Calculated properties

Mn5FeCo4 (space group P4/mmm, No. 123) by r²SCAN -> imaginary part of the interband dielectric function at 3 eV 23, imaginary part of the interband dielectric function at 5 eV 6.4
Ba2PdBi5 (space group I4mm, No. 107) by r²SCAN+rVV10 -> imaginary part of the interband dielectric function at 0.5 eV 63, imaginary part of the interband dielectric function at 0.75 eV 61, imaginary part of the interband dielectric function at 1 eV 42, imaginary part of the interband dielectric function at 1.25 eV 27, imaginary part of the interband dielectric function at 1.5 eV 19, imaginary part of the interband dielectric function at 2 eV 14